Calculations on PtSnSe4 [Imma] with DFT-r2SCAN yield a computed bandgap energy of 0.50 eV.

With DFT-PBEsol, we obtain for CaCdO2 [R-3m] a static k value of 16.9.